Simulation summary

With HSE06 on r2SCAN geometries, we obtain for an In atom (neighbours O at 2.08, 2.09, 2.23, 2.23 and 2.25 Å; nearest metal Zn at 3.08 Å; 2.18 Å from the defect) at an O vacancy (charge +1; the missing O was bonded to 1 In and 2 Ga; nearest metals Ga at 1.7 Å, In at 2.2 Å, Ga at 2.5 Å, Zn at 3.0 Å and Ga at 3.5 Å) in amorphous InGaZnO4 of low density (5.53 g/cm³) (remark: not checked against measurements; a learned potential made the glass; it may ionize in a larger cell; this method's Ga and In couplings were 30 to 70% too small in two measured radicals; the isotropic part lacks core polarization; this form is never the stable one in HSE06) an isotropic hyperfine interaction with the indium-115 nucleus of 700 MHz, an A_min(¹¹⁵In) (hyperfine principal value of smallest magnitude) of 671 MHz, an intermediate-magnitude principal value of the ¹¹⁵In hyperfine tensor of 672 MHz and a principal ¹¹⁵In hyperfine coupling constant of greatest magnitude of 758 MHz.